Calculated properties

| Compound | Case | Theory | Remark | Result |
|---|---|---|---|---|
| the reaction AlH3(N(CH3)3)* → AlH3* + N(CH3)3* on Al/Ni-terminated NiAl(110) precovered with 2.1 PF3 per nm² | 0.94 nm² cell | harmonic transition-state theory on rev-vdW-DF2 | this method missed its lab check on clean surfaces' barriers; only an estimate, as no saddle converged; may be too fast, as any rise to the separated fragments isn't counted | lg(k_fwd/s⁻¹) at 200 °C 5.4; lg(k_fwd/s⁻¹) at 300 °C 7.0; lg(k_fwd/s⁻¹) at 400 °C 8.1; log10 of the reactive sticking coefficient at 300 °C, neglecting site blocking by the layer 0.0 |
| initially bare α-Al2O3(0001), then modified (added HCl: 0.7 per nm²) | recoil ejection of Cl from the surface, 1.37 nm² slab at 0 K, outermost Cl launched along the outward normal, 1 bond to substrate Al | PBEsol on r²SCAN geometries | not checked against measurements | energy to remove a neutral Cl atom to infinity without relaxation 5.69 eV |
| monoclinic ZrO₂ | Be_Zr, charge -2, C1 symmetry, atom: the defect's Be, with 3 O and 1 Zr as neighbours | r2SCAN | - | largest eigenvalue of the on-site force-constant matrix (all other atoms held fixed) 26.4 eV/Å²; intermediate principal value of the onsite force-constant tensor Φ_ii (all other atoms clamped) 16.5 eV/Å²; minimum principal value of the onsite force-constant tensor Φ_ii (all other atoms clamped) 8.00 eV/Å² |
| the reaction Ti(Cp)* + H* → Ti* + CpH* on Si/Ti-terminated Ti5Si3(0001) | - | rev-vdW-DF2 | this method puts whole depositions too far uphill; the program warned about an electronic state | energy change of the surface reaction, each species adsorbed on its own 1.86 eV |